Computed values

potassium lutetium double phosphate (K3Lu(PO4)2) (P21/m, monoclinic) by DFT (r2SCAN) => formation energy per atom -2.81 eV atom⁻¹
Ba2Cu3ZnGe4 (P-4m2, tetragonal) by DFT (r2SCAN) => real part of the dielectric constant at a wavelength of 633 nm -2.9, optical dielectric constant (imaginary part, 633 nm) 9.1
ordered Hf0.5Ti0.5CuGe2 (P4mm, tetragonal) by DFT (r2SCAN) => hafnium electric field gradient (V_zz) 1.75 ×10²¹ V/m², hafnium electric field gradient (EFG) asymmetry parameter 0.00, magnitude of C_Q(Hf) 142 MHz, highest NQR transition frequency for Hf 30.5 MHz, titanium electric field gradient (V_zz) -1.16 ×10²¹ V/m², titanium electric field gradient (EFG) asymmetry parameter 0.00
Ba2Pt6GaSn (C2/m), 119Sn Mössbauer spectrum by DFT (r2SCAN) => isomer shift (IS) at the Sn site relative to CaSnO3 or SnO2 1.52 mm/s, QS(Sn) 1.36 mm/s, tin electric field gradient (V_zz) -16.4 ×10²¹ V/m², tin electric field gradient (EFG) asymmetry parameter 0.04
TlLaCu2F8 (I422, tetragonal) by DFT (r2SCAN) => effective mass of holes in the a–b plane 11 m₀, hole eff. mass (c direction) 4.5 m₀
ScZnGa2 (Cmcm, orthorhombic) by DFT (r2SCAN) => magnitude of C_Q(Zn) 6.76 MHz, highest NQR transition frequency for Zn 1.89 MHz, gallium electric field gradient (V_zz) 4.56 ×10²¹ V/m², gallium electric field gradient (EFG) asymmetry parameter 0.25, magnitude of C_Q(Ga) 18.8 MHz, highest NQR transition frequency for Ga 9.52 MHz
Zr4Ir3 (R-3m, rhombohedral) by DFT (r2SCAN) => product of resistivity and electron mean free path along the least favourable axis 14.9 ×10⁻¹⁶ Ω m²
MnZn6Ga2 (C2/m, monoclinic) by DFT (r2SCAN) => C44 18.0 GPa, C55 19.0 GPa, C66 19.4 GPa, C15 -2.0 GPa, C25 -0.8 GPa, C35 -2.2 GPa
Ba5Ga5Sn (P-6m2, hexagonal) by DFT (r2SCAN) => DOS at E_F 0.45 per eV per atom
Y6AuSb2 (P-62m) by r²SCAN+rVV10 => net magnetization 0.24 T, spin polarization P at the Fermi energy 27 %
MnPt14Ga (Amm2, orthorhombic) by DFT (r2SCAN) => Mn-projected spin moment magnitude from a calculation with spin-orbit coupling 4.01 μ_B
BaAu3Sn4 (P4/mmm, tetragonal) by DFT (r2SCAN) => calculated band gap in the presence of spin-orbit coupling 0.00 eV
Pd3CuSb8 (R-3, rhombohedral) by DFT (r2SCAN) => average Bader volume per Pd atom 19.8 Å³, average Bader volume per Cu atom 15.1 Å³, average Bader volume per Sb atom 25.2 Å³
Zr10CuSn7 (P-31m, trigonal) by DFT (r2SCAN) => DOS at E_F 0.56 per eV per atom
La6Ru2Au (C2/m) by DFT (r2SCAN) => La 5d electron count per atom (filled states) 2.3, La 5d-band center vs. E_F (occupied states) -1.62 eV, La 4f electron count per atom (filled states) 0.2, La 4f-band center vs. E_F (occupied states) -1.58 eV, Ru 4d electron count per atom (filled states) 7.3, Ru 4d-band center vs. E_F (occupied states) -2.17 eV
Zn2In2O5 (P63/mmc, hexagonal) by r²SCAN shifted to the HSE06 gap => refractive index n (λ → ∞) 1.98, high-frequency relative permittivity 3.94, n(589 nm) 2.09, Δn(λ → ∞) 0.034, optical anisotropy Δn (589 nm) 0.035, direct-transition absorption onset at α = 1 × 10⁴ cm⁻¹ 2.53 eV [measured: Zn2In2O5 (phase not stated): refractive index 2.4 (film, approximate value)]
SbSeS5 (P1, triclinic) by r²SCAN+rVV10 => average QTAIM charge of Sb 1.15 e, average QTAIM charge of Se 0.25 e, average QTAIM charge of S -0.28 e
Rb3SbSe3 (P213, cubic) by r²SCAN+rVV10 => Rb 4p electron count per atom (filled states) 6.0, band center ε_4p − E_VBM of occupied Rb states -10.39 eV, Sb 5s electron count per atom (filled states) 1.7, band center ε_5s − E_VBM of occupied Sb states -8.32 eV, Sb 5p electron count per atom (filled states) 2.7, Se 4p electron count per atom (filled states) 5.0
ScMnRhPd (F-43m, cubic) by DFT (r2SCAN) => magnetic moment per atom 1.15 μ_B/atom
Co5Ir (P-62m, hexagonal) by DFT (r2SCAN) => L* (CIELAB colour) 86, color coordinate a* -1, b* value 1, CIELAB chroma 2
C17H15BrN2O2 (P-1, triclinic) by r²SCAN+rVV10 => energy separation between the two highest valence bands 0.07 eV
Ag5TeO6 (C2/m, monoclinic) by DFT (r2SCAN) (remark: elastically unstable) => C44 -8.7 GPa, C55 18.0 GPa, C66 -5.4 GPa, C15 11.2 GPa, C25 1.7 GPa, C35 12.1 GPa
Sc4Ge3 (I-43d, cubic) by DFT (r2SCAN) => scandium electric field gradient (V_zz) -0.20 ×10²¹ V/m², scandium electric field gradient (EFG) asymmetry parameter 0.00, magnitude of C_Q(Sc) 1.05 MHz, highest NQR transition frequency for Sc 0.225 MHz, germanium electric field gradient (V_zz) 5.70 ×10²¹ V/m², germanium electric field gradient (EFG) asymmetry parameter 0.00
ZnRuSbO6 (P42nm, tetragonal) by DFT (r2SCAN) => E_above_hull 37 meV/atom, cohesive energy (E_coh) 4.40 eV atom⁻¹, density 6.42 g/cm^3, formation enthalpy with spin-orbit coupling -1.357 eV atom⁻¹
calcium chromate (CaCrO4) (Cmcm, orthorhombic) by r²SCAN+SOC => energy separation of the spin-split valence bands 0.00 meV, valence-band spin-splitting constant 0.00 eV Å, SOC-induced conduction-band spin splitting 0.00 meV, spin-splitting coefficient α_CB 0.00 eV Å
Ba2CaFeV2F14 (C2/c) by r²SCAN+U shifted to the HSE06 gap => refractive index at 589 nm at 37° to the c axis 1.58, n(589 nm) at 36° from the a axis 1.59, index of refraction along b at a wavelength of 589 nm 1.59
La4AgGa (P4/mcc, tetragonal) by DFT (r2SCAN) => cell volume per atom 29.9 Å^3/atom
ordered CaIn0.5Ga3.5 (P-4m2, tetragonal) by DFT (r2SCAN) => absorptive part ε_2 of the interband dielectric function averaged from 800 to 2500 nm 24
La3IrAl3Sn2 (P-62m) by DFT (r2SCAN) (remark: metallic, and in good metals electrons carry most of the heat) => Pugh's ductility index (B/G) 1.69, longitudinal wave velocity 4.35 km s⁻¹, speed of sound (transverse waves) 2.50 km s⁻¹, average sound speed v_avg 2.78 km s⁻¹, Debye temperature T_D 284 K, κ_min 0.61 W/(m·K)
C5H11CuN3O3 (P-1) by r²SCAN+rVV10 => E_above_hull 234 meV/atom, cohesive energy (E_coh) 4.29 eV atom⁻¹, density 1.95 g/cm^3
Nb2VS6 (C2/m, monoclinic) by r²SCAN+rVV10 => niobium electric field gradient (V_zz) -5.65 ×10²¹ V/m², niobium electric field gradient (EFG) asymmetry parameter 0.20, magnitude of C_Q(Nb) 43.7 MHz, highest NQR transition frequency for Nb 7.26 MHz, vanadium electric field gradient (V_zz) -3.03 ×10²¹ V/m², vanadium electric field gradient (EFG) asymmetry parameter 0.19
Rh5Ga2Si (Pbam, orthorhombic) by DFT (r2SCAN) => plasma frequency 2.80 eV, Fermi velocity v_F (rms) 3.16 ×10⁵ m/s, interconnect figure of merit ρλ 21.1 ×10⁻¹⁶ Ω m², smallest intraband plasma frequency 2.22 eV, maximum plasma frequency 3.51 eV, ρ × λ (best axis) 14.4 ×10⁻¹⁶ Ω m²